First-principles data

GGA-PBE predicts that Zn substituting for In in InGaAlSb3 (space group P3m1) (under +1% of biaxial strain in the (0001) plane (on the ordered crystal's own axes), 1 in 4) has a calculated electronic gap between occupied and empty levels of 0.000 eV.

LDA gives a neutral vacant aluminum site in Al1 As4 Ga1 In2 (space group Pmm2, No. 25) (supercell of 32 atoms) (remark: doubtful: the moment doesn't fit the electron count, so bands are partly filled on this k-mesh) a calculated electronic gap between occupied and empty levels of 0.000 eV.

LDA gives an iodine-on-selenium substitution in 2H-MoSSe (space group P6₃mc, No. 186) (doped with 25% iodine and biaxially strained by +1.5% in the (0001) plane) a calculated electronic gap between occupied and empty levels of 0.000 eV.

HSEsol gives a neutral vacant indium site in cubic double perovskite Cs₂AgInBr₆ (supercell of 40 atoms) a calculated electronic gap between occupied and empty levels of 0.000 eV, a net magnetic moment of the simulation cell (spin only) of 1 Bohr magnetons and a largest atomic spin magnetic moment of 0.098 Bohr magnetons.

HSE03 predicts that C substituting for As (site 2 of 5) in In3Ga3PAs5 (space group P3m1) (20% C) has a calculated electronic gap between occupied and empty levels of 0.000 eV.

r²SCAN predicts that an aluminum-on-indium substitution (site 2 of 3) in As5 In6 N1 (space group P31m, No. 157) (substituted fraction x = 1/18) has a calculated electronic gap between occupied and empty levels of 0.000 eV.

HSE predicts that a neutral tellurium antisite on the gallium site (site 2 of 3) in a sheet of Ga1 Te1 (supercell of 36 atoms) has a calculated electronic gap between occupied and empty levels of 0.843 eV, a net magnetic moment of the simulation cell (spin only) of 1 Bohr magnetons and a largest atomic spin magnetic moment of 0.204 Bohr magnetons.

HSE gives a neutral vacant nitrogen site (next to 4 Si) in Ge1 N8 Si5 (space group F4̄3m, No. 216) (supercell of 28 atoms) a calculated electronic gap between occupied and empty levels of 0.000 eV.